Calculated properties

Crystal, Case, Functional, Remark, E_upright/heaped − E_flat [eV]
In_4 cluster on monolayer MoTe2, unreacted with the surface, DFT (PBEsol), the same calculation in r2SCAN+rVV10 missed its lab check, 0.53
Al_6 cluster on the clean RuO2(110) surface, unreacted with the surface, DFT (PBEsol), "the same calculation in r2SCAN+rVV10 missed its lab check; a larger cell may hold a lower, longer shape; rests on an intact structure that is metastable against reacting with the surface; the slab's magnetism may be an artefact", 0.97
4-atom Ta cluster on clean beta-phase Si3N4(0001), unreacted with the surface, HSE06+D3(BJ)//r2SCAN+rVV10, "the same calculation in r2SCAN+rVV10 missed its lab check; an atom lies within the surface; rests on an intact structure that is metastable against reacting with the surface; the surface is metastable, as it has a lower form", -0.66
W_5 cluster on the bare TiSi2(001) surface of the C54 phase, unreacted with the surface, DFT (PBEsol), "the same calculation in r2SCAN+rVV10 missed its lab check; rests on an intact structure that is metastable against reacting with the surface; the thin slab distorts; the surface is metastable, as it has a lower form", -0.46
Nb_6 cluster adsorbed on the α-cristobalite SiO2(101) surface at a coverage of 4.9 single silanols/nm², unreacted with the surface, rev-vdW-DF2, the same calculation in r2SCAN+rVV10 missed its lab check; rests on an intact structure that is metastable against reacting with the surface; the flat form isn't level, -2.59
Sb_4 cluster on the clean TaC(100) surface, unreacted with the surface, RPBE, the same calculation in r2SCAN+rVV10 missed its lab check, 0.72
Sn cluster with 4 atoms on Ag(111), unreacted with the surface, DFT (PBEsol), the same calculation in r2SCAN+rVV10 missed its lab check, 0.75
"a 4-atom Bi cluster on Si(111), with one CH3 on each top Si atom", unreacted with the surface, r2SCAN+rVV10, this method missed its lab check, -1.52
Bi_3 cluster on monolayer WS2, unreacted with the surface, rev-vdW-DF2, the same calculation in r2SCAN+rVV10 missed its lab check, 0.24
Nb_6 cluster on the clean TiC(100) surface, unreacted with the surface, r2SCAN+rVV10, this method missed its lab check, 1.15
Bi_2 cluster on the clean GaAs(110) surface, unreacted with the surface, rev-vdW-DF2, the same calculation in r2SCAN+rVV10 missed its lab check, 1.07
cluster of 6 Sn atoms on adsorbate-free Ge(100) in the p(2×2) buckled-dimer reconstruction, unreacted with the surface, DFT (PBEsol), "the same calculation in r2SCAN+rVV10 missed its lab check; may include a change of the surface itself; a larger cell may hold a lower, longer shape; rests on an intact structure that is metastable against reacting with the surface; the flat form isn't level", 0.56
a 3-atom Zn cluster on bare GaN(10-10), unreacted with the surface, r2SCAN+rVV10, this method missed its lab check; the flat form isn't level, 0.50
Pd_3 on hydroxylated m-HfO2(-111) (2.3 terminal and 2.3 bridging OH groups per nm²), unreacted with the surface, rev-vdW-DF2, the same calculation in r2SCAN+rVV10 missed its lab check, -0.08
Nb_5 cluster on the clean RuAl(110) surface, unreacted with the surface, RPBE, the same calculation in r2SCAN+rVV10 missed its lab check, 0.80